When CoCu (space group P-3m1) is calculated with EAM (force field), the elastic tensor component C$_{44}$ is 46.13 GPa, the ν$_{H}$ is 0.323, the isotropic aggregate V$_{P}$ is 5.000 km s⁻¹, the shear sound speed (polycrystalline) is 2.555 km s⁻¹ and the θ$_{D}$ from elastic constants is 377.4 K.

We ran DFT (LDA) on Na$_{2}$O (sodium oxide) (space group Pn-3m) (2 GPa) and found that its theoretical band-gap energy is 0.7 eV.

We ran DFT-r2SCAN on TaW$_{2}$Mo$_{2}$C$_{5}$ (space group P3m1) and found that its mean atomic volume is 11 Å^3/atom.

We ran DFT (LDA) on 2H-indium arsenide and found that its bulk modulus is 59 GPa. Experimentally, InAs (zincblende, F-43m) has a bulk modulus of 60 GPa.